- AuBi in P21/m: r²SCAN volume 24.5 Å³/atom